First-principles data

crystal & space group & system & method & remark & result \\
\hline
HZO (HfZrO$_{4}$) & Pc, No. 7 & defect pair of a substitutional La impurity at the Hf site and a substitutional Al impurity at the Hf site, polar orthorhombic phase, Hf and Zr in alternate (001) planes, charge -1, spin 1/2, about C1 symmetry, nucleus: Zr with 7 O at 2.06 to 2.29 Å, 3.55 Å from the atom with the most spin & r²SCAN on HSE06 geometries & this charge is never the stable one & quadrupole coupling eQVzz/h of ⁹¹Zr -26.9 MHz; net spin on the atom (in its Voronoi cell) -0.002 electrons \\
monoclinic ZrO2 & P21/c & Mg on Zr's site next to interstitial H, charge 0, spin 1/2, about C1 symmetry, nucleus: Zr with 7 O at 2.08 to 2.19 Å, 2.08 Å from the atom with the most spin & PBEsol on HSE06 geometries & this charge is never the stable one & quadrupole coupling eQVzz/h of ⁹¹Zr -35.4 MHz; net spin on the atom (in its Voronoi cell) -0.015 electrons \\
hafnium dioxide (HfO$_{2}$) & Pca2$_{1}$, No. 29 & defect pair of a substitutional Zr impurity at the Hf site and a substitutional Ta impurity at the Hf site, charge -1, spin 1, about C1 symmetry, nucleus: Zr with 7 O at 2.06 to 2.32 Å, part of the defect, 3.34 Å from the atom with the most spin & DD-PBE0 on HSE06 geometries & not checked against measurements; the electron may be partly the host's own & quadrupole coupling eQVzz/h of ⁹¹Zr 17.6 MHz \\
corundum (aluminium oxide) & - & defect pair of a substitutional Zr impurity at the Al site and a substitutional Ca impurity at the Al site, charge +2, spin 1, about C1 symmetry, nucleus: Zr with 6 O at 2.00 to 2.10 Å, part of the defect, 5.35 Å from the atom with the most spin & HSE & - & quadrupole coupling eQVzz/h of ⁹¹Zr -27.6 MHz; field-gradient asymmetry η 0.07; net spin on the atom (in its Voronoi cell) 0.000 electrons \\
zircon-type ZrSiO$_{4}$ & - & defect pair of a Si-site vacancy and an O-site vacancy, charge -3, spin 1/2, about Cs symmetry, nucleus: Zr with 7 O at 2.00 to 2.36 Å, 3.71 Å from the atom with the most spin & r²SCAN on HSE06 geometries & not checked against measurements; the sign means little, as η is near 1 & quadrupole coupling eQVzz/h of ⁹¹Zr -46.7 MHz \\
α-quartz silicon dioxide & P3$_{2}$21, No. 154 & defect pair of a substitutional Zr impurity at the Si site and a substitutional B impurity at the Si site, charge 0, spin 1/2, about C1 symmetry, nucleus: Zr with 5 O at 1.91 to 2.84 Å, part of the defect, 2.06 Å from the atom with the most spin & PBEsol on HSE06 geometries & - & quadrupole coupling eQVzz/h of ⁹¹Zr 33.4 MHz; net spin on the atom (in its Voronoi cell) 0.005 electrons \\
hexagonal lanthanum(III) oxide & - & defect pair of interstitial O and a substitutional Zr impurity at the La site, charge 0, spin 1/2, about Cs symmetry, nucleus: Zr with 5 O at 2.01 to 2.13 Å, part of the defect, 3.33 Å from the atom with the most spin & HSE & this charge is never the stable one & quadrupole coupling eQVzz/h of ⁹¹Zr 56.4 MHz; field-gradient asymmetry η 0.15; net spin on the atom (in its Voronoi cell) 0.000 electrons; net p spin on the atom (in its PAW sphere) 0.001 electrons; net d spin on the atom (in its PAW sphere) -0.003 electrons \\
aluminum nitride (AlN) & - & defect pair of a substitutional Zr impurity at the Al site and a substitutional Hf impurity at the Al site, charge +1, spin 1/2, about C1 symmetry, nucleus: Zr with 4 N at 2.04 to 2.10 Å, part of the defect and with the most spin & HSE & not checked against measurements & quadrupole coupling eQVzz/h of ⁹¹Zr 38.0 MHz; field-gradient asymmetry η 0.54 \\